{"compound": "wurtzite-type AlN with ytterbium substituted on 25% of the cation sites", "system": "zero stress, one Al36Yb12N48 special quasirandom structure (SQS)", "method": "HSE06 on r²SCAN+rVV10 geometries", "remark": "this method missed its lab check; 4f levels left out", "computed VBM–CBM gap (counting any defect levels) [eV]": 4.42}
{"compound": "Gd-doped polar orthorhombic ZrO2 (Pca2₁) with Gd on 6.25% of cation sites and charge-compensating vacancies on 1.56% of O sites", "system": "biaxially strained (+2%) (001) film, single Zr30Gd2O63 SQS, coherent polarization reversal through the tetragonal structure", "method": "HSE06 on r²SCAN+rVV10 geometries", "remark": "the tetragonal structure is no minimum here, so the path may pass by others; 4f levels left out", "computed VBM–CBM gap (at the transition state) [eV]": 5.25}